Simulation summary

Calculations on a (100)-oriented TaPd5 surface [No. 12] with r²SCAN yield a surface energy γ of 1.77 J/m^2.